compound  space group  system  functional  result
Ga2SeSTe  Cc  -  PET-MAD-S 1.6 (machine-learned potential)  transverse speed of sound in a polycrystal 2.118 km/s; elastic Debye temperature 231.3 K
TiNbMo<sub>4</sub>Ru<sub>2</sub> (11-20)  R-3m, No. 166  8.8 Å thick film  r²SCAN+D3(BJ)-ATM  work function 4.58 eV